DFT results

At the DFT-r2SCAN level, Ge_{Ga} (site 4 of 7) in monoclinic Ga7AlP2Sb6 (space group Cm, No. 8) (1 in 21) (remark: doubtful: the moment doesn't fit the electron count, so bands are partly filled on this k-mesh) shows a total spin magnetic moment of the cell of 0.814 Bohr magnetons and a largest local magnetic moment (spin contribution) of 0.105 Bohr magnetons.
According to DFT-r2SCAN, C_{O} (3-fold site) in M'-type GdTaO4 (6.25% C) has a total spin magnetic moment of the cell of 30 Bohr magnetons and a largest local magnetic moment (spin contribution) of 6.956 Bohr magnetons.
At the DFT (LDA) level, Ge_{P} (site 2 of 2) in orthorhombic GaAl6P4As3 (space group Imm2, No. 44) (1 in 8) (remark: doubtful) shows a total spin magnetic moment of the cell of 0.101 Bohr magnetons and a largest local magnetic moment (spin contribution) of 0.017 Bohr magnetons.
At the TASK level, neutral I_{i} in monoclinic RbZnI3 (space group C2/m, No. 12) (30-atom cell) shows a total spin magnetic moment of the cell of 1 Bohr magnetons and a largest local magnetic moment (spin contribution) of 0.422 Bohr magnetons.
At the DFT-PBEsol level, neutral Cr_{Fe} in rhombohedral CrRuFeGe (space group R3m, No. 160) (32-atom cell) (remark: doubtful: the moment doesn't fit the electron count, so bands are partly filled on this k-mesh) shows a total spin magnetic moment of the cell of 0.814 Bohr magnetons and a largest local magnetic moment (spin contribution) of 1.941 Bohr magnetons.
According to r²SCAN+rVV10, neutral V_{Rb} in cubic Rb2SeCl6 (space group Fm-3m, No. 225) (36-atom cell) has a total spin magnetic moment of the cell of 1 Bohr magnetons and a largest local magnetic moment (spin contribution) of 0.038 Bohr magnetons.
At the AM05 level, Cu_{Mn} in tetragonal MnSe (space group I-4m2, No. 119) (1 in 16) shows a total spin magnetic moment of the cell of 4 Bohr magnetons and a largest local magnetic moment (spin contribution) of 4.111 Bohr magnetons.
At the DFT-PBEsol level, N_{O} in rhombohedral Lu2O3 (space group R-3c, No. 167) (1 in 18) shows a total spin magnetic moment of the cell of 1 Bohr magnetons and a largest local magnetic moment (spin contribution) of 0.619 Bohr magnetons.
According to DFT-r2SCAN, neutral antisite Y on the Ra sublattice in Ra2YOsO6 (space group #139) (40 atoms per supercell) (remark: not the ground state) has a total spin magnetic moment of the cell of 11 Bohr magnetons and a largest local magnetic moment (spin contribution) of 1.498 Bohr magnetons.
At the DFT-HSE06 level, neutral Ag_{i} in tetragonal Cr2AgS4 (space group I4_1/amd, No. 141) (28-atom cell) shows a total spin magnetic moment of the cell of 21.35 Bohr magnetons and a largest local magnetic moment (spin contribution) of 2.992 Bohr magnetons.
According to optB88-vdW, Na_{Al} in zincblende AlN (1 in 27) has a total spin magnetic moment of the cell of 1.999 Bohr magnetons and a largest local magnetic moment (spin contribution) of 0.265 Bohr magnetons.
According to RS-DDH, Ba_{La} in orthorhombic perovskite LaGaO3 (1 in 8) has a total spin magnetic moment of the cell of 1 Bohr magnetons.